DFT results

a-InGaZnO4 (low density, 4.75 g/cc), O atom (neighbours Ga at 1.82 Å (which has 3 O), Ga at 1.89 Å (4 O), In at 2.22 Å (5 O); 2.98 Å from the defect) at an O vacancy (charge +2; the missing O was bonded to 1 Ga and 2 Zn; nearest metals Ga at 2.5 Å, Zn at 2.8 Å, Zn at 2.9 Å, In at 3.0 Å and Ga at 3.7 Å) | HSE06 on r2SCAN geometries (remark: such values missed their lab check; a learned potential made the glass) | quadrupole coupling C_Q of ¹⁷O: 5.46 MHz | field-gradient asymmetry η: 0.26